Calculated properties

Compound & Symmetry & Method & Result \\
\hline
Y3Mg3PtZn2 & P-62m & r2SCAN & plasma frequency ω$_p$ 3.33 eV; square root of the mean-square Fermi velocity 2.92 ×10⁵ m/s; ρλ 15.0 ×10⁻¹⁶ Ω m²; ω$_p$,min 2.68 eV; highest plasma frequency ω$_p$ in any direction 4.35 eV; ρλ product along the best axis 8.83 ×10⁻¹⁶ Ω m² \\
Ga$_2$InY$_6$ & Immm & r2SCAN & first-neighbor distance r(Ga–Ga) 2.53 Å; distance between the nearest yttrium and gallium atoms 2.88 Å; distance between the nearest yttrium and indium atoms 3.20 Å \\